Formula, Symmetry, Case, Theory, Result
Hf2TiPt2Ni2As4, "Pm, no. 6", "Pd incorporated on the Ni sublattice (PdNi) (9-fold site), substitution level 1/6", N12, electronic DOS in a window of about ±0.4 eV centered on the Fermi energy 0.383 states/eV per atom
W4MoGe5Si5, "Cm, no. 8", "neutral Ge vacancy defect (VGe) (next to 2 Ge, 3 Si and 5 W), 30-atom simulation cell", DFT-PBEsol, electronic DOS in a window of about ±0.4 eV centered on the Fermi energy 0.339 states/eV per atom
Y2Pt3ZnGa4, "P-4m2, no. 115", "neutral Zn on the Y site (ZnY), 30-atom simulation cell", hybrid DFT (HSE06), electronic DOS in a window of about ±0.4 eV centered on the Fermi energy 0.390 states/eV per atom
Mn4Ir2Rh4Pt2Al3Ga, Fmm2, -, N12, electronic DOS in a window of about ±0.4 eV centered on the Fermi energy 0.389 states/eV per atom; degree of spin polarisation around E_F 30.76 %; largest atomic spin magnetic moment 3.510 μ_B
NbFe4Pd, F-43m, "neutral Nb-on-Pd antisite, 24-atom cell", hybrid DFT (HSE06), electronic DOS in a window of about ±0.4 eV centered on the Fermi energy 0.587 states/eV per atom; degree of spin polarisation around E_F -20.38 %; net magnetic moment of the simulation cell (spin only) 37.85 μ_B; largest atomic spin magnetic moment 2.948 μ_B
Ir3Rh5, "Pmm2, no. 25", "neutral Rh vacancy defect (VRh) (site 2 of 4), 32-atom simulation cell", r2SCAN+D3(BJ)+SOC, electronic DOS in a window of about ±0.4 eV centered on the Fermi energy 1.152 states/eV per atom
NiAgAl3, "R3m, no. 160", "neutral Ni vacancy defect (VNi), 35-atom simulation cell", vdW-DF3-opt2, electronic DOS in a window of about ±0.4 eV centered on the Fermi energy 0.494 states/eV per atom
YZr2N3, P-3m1, "Hf substituting for Zr, 1 in 8", DFT-PBEsol, electronic DOS in a window of about ±0.4 eV centered on the Fermi energy 0.280 states/eV per atom